Al4NP2As (Pmm2)
functional: GFN1-xTB (tight binding)
G_VRH: 35.84 GPa
Hill-averaged Young's modulus: 92.12 GPa
Voigt-Reuss-Hill Poisson ratio ν_VRH: 0.285
theoretical Vickers hardness (Hv, empirical model): 5.412 GPa
polycrystalline longitudinal sound velocity: 6.477 km/s
aggregate shear-wave velocity VS: 3.551 km/s

Ni2AgAl3 (P3m1)
functional: MACE-MPA-0 (machine-learned potential)
G_VRH: 36.70 GPa
Hill-averaged Young's modulus: 98.43 GPa
elastic constant C11: 138.2 GPa
elastic constant C12: 80.84 GPa
elastic constant C13: 69.78 GPa
elastic constant C33: 226.4 GPa

TlIn4I5 (R-3m)
functional: PET-OMat-S (machine-learned potential)
G_VRH: 4.96 GPa
Hill-averaged Young's modulus: 13.24 GPa
elastic constant C11: 19.98 GPa
elastic constant C12: 7.97 GPa
elastic constant C13: 11.97 GPa
elastic constant C33: 16.13 GPa

cubic perovskite LiTaO3
functional: LDA
G_VRH: 111.0 GPa
Hill-averaged Young's modulus: 285.2 GPa
elastic constant C11: 509.1 GPa
elastic constant C12: 75.87 GPa
elastic constant C44: 68.52 GPa
experiment: LiTaO3 (R3c): Young's modulus = 200 GPa (approximate value); LiTaO3 (trigonal, R3c): shear modulus = 92.02 GPa (298 K, Hill average of single-crystal elastic constants)

MnAl2B2 (P4/mbm)
functional: HSE06
remark: doubtful
G_VRH: 103.6 GPa
Hill-averaged Young's modulus: 254.2 GPa
elastic constant C11: 376.7 GPa
elastic constant C12: 89.38 GPa
elastic constant C13: 46.57 GPa
elastic constant C33: 293.2 GPa

PdAu6Ga (I4/mmm)
functional: PET-OMat-S (machine-learned potential)
G_VRH: 14.09 GPa
Hill-averaged Young's modulus: 40.81 GPa
elastic constant C11: 146.2 GPa
elastic constant C12: 137.4 GPa
elastic constant C13: 118.9 GPa
elastic constant C33: 139.1 GPa

Sr3Mg4Y (P4/mmm)
functional: SevenNet-l3i5 (machine-learned potential)
G_VRH: 10.42 GPa
Hill-averaged Young's modulus: 27.54 GPa
elastic constant C11: 33.68 GPa
elastic constant C12: 23.01 GPa
elastic constant C13: 21.84 GPa
elastic constant C33: 30.57 GPa

Li2S (P63/mmc)
functional: r²SCAN
G_VRH: 24.95 GPa
Hill-averaged Young's modulus: 61.83 GPa
E − E(Fm-3m): 185.2 meV atom⁻¹
Voigt-Reuss-Hill Poisson ratio ν_VRH: 0.239
polycrystalline longitudinal sound velocity: 6.719 km/s